DFT results

Within r2SCAN meta-GGA, a complex of an oxygen atom occupying a nitrogen lattice site and a nitrogen antisite on the boron site in hexagonal boron nitride (Cs-symmetric defect with net charge 0, using measured cell parameters) is found to have a ⟨d(O–B)⟩ over 2 B neighbors of the defect O of 1.380 Å, an average N–N bond length over 2 bonds to the defect N of 1.408 Å and a net spin magnetic moment of 1 μ_B.